amorphous indium gallium oxide with an atomic In:Ga ratio of 2:1, O atom (bonded to 1 In and 2 Ga; to 2 In and 2 Ga without the defect; 3.88 Å from the defect) at an O vacancy (charge 0; the missing O was bonded to 1 In and 2 Ga; nearest metals In at 1.5 Å, Ga at 1.9 Å, In at 3.2 Å, Ga at 3.2 Å and Ga at 3.4 Å) by r2SCAN meta-GGA (remark: not checked against measurements; a learned potential made the glass; includes a lasting rearrangement of the glass; with the core hole its sign may differ) => initial-state O 1s binding-energy shift (relative to its element's mean in the defect-free film) 0.43 eV, initial-state O 1s binding-energy shift (relative to the same atom without the defect) -0.44 eV